According to LAK on r²SCAN geometries, an O atom (bonded to 3 In; to 3 In and 1 Zn without the defect; 2.49 Å from the defect) at interstitial H (charge -1; as H on metal; nearest metals Zn at 1.6 Å, Zn at 1.8 Å, In at 2.9 Å, Zn at 3.0 Å and In at 3.3 Å) in a-In–Ga–Zn–O with cation ratio In:Ga:Zn = 1:1:4 (remark: such values missed their lab check; a learned potential made the glass; usually not the lowest form at this charge) has a C_Q (e²qQ/h) of ¹⁷O of 4.15 MHz.

At the r²SCAN with semicore states level, an O atom (bonded to 2 In, 1 Ga and 1 Zn at 2.01 to 2.26 Å) in InGaZnO4 (amorphous, quench rate = 3 K/ps) (melt-quench model no. 3, without defects) (remark: such values missed their lab check; a learned potential made the glass) shows a C_Q (e²qQ/h) of ¹⁷O of -2.21 MHz.

At the LAK on r²SCAN geometries level, an O atom (bonded to 2 In and 2 Zn at 2.04 to 2.26 Å) in amorphous In-Zn oxide (In:Zn = 1:2) (defect-free, quenched sample 2) (remark: such values missed their lab check; a learned potential made the glass) shows a C_Q (e²qQ/h) of ¹⁷O of -2.06 MHz.

According to LAK on r²SCAN geometries, an O atom (bonded to 1 In, 1 Ga and 1 Zn; 3.31 Å from the defect) at interstitial H (charge -1; as H on metal; nearest metals Zn at 1.7 Å, In at 1.9 Å, Zn at 3.2 Å, Ga at 3.3 Å and Ga at 3.3 Å) in a-In–Ga–Zn–O with cation ratio In:Ga:Zn = 1:1:2 (remark: such values missed their lab check; a learned potential made the glass; usually not the lowest form at this charge; the sign means little, as η is near 1) has a C_Q (e²qQ/h) of ¹⁷O of 4.04 MHz.